Calculated properties

When orthorhombic sodium manganese dioxide (space group Pmmn, No. 59) is calculated with r²SCAN+U, the mean on site force constant (Na) is 75 N/m, the mean on site force constant (Mn) is 322 N/m and the mean on site force constant (O) is 190 N/m.
We ran r2SCAN on L21 ScPd2In and found that its mean on site force constant (Sc) is 105 N/m, its mean on site force constant (Pd) is 63 N/m and its mean on site force constant (In) is 119 N/m.
We ran r2SCAN on Pd2Sc2O7 (space group Fd-3m) and found that its mean on site force constant (Pd) is 638 N/m, its mean on site force constant (Sc) is 154 N/m and its mean on site force constant (O) is 246 N/m.
We ran r²SCAN+U+rVV10 on tetragonal Cs3MnBr5 (space group I4/mcm, No. 140) and found that its mean on site force constant (Cs) is 26 N/m, its mean on site force constant (Mn) is 120 N/m and its mean on site force constant (Br) is 45 N/m.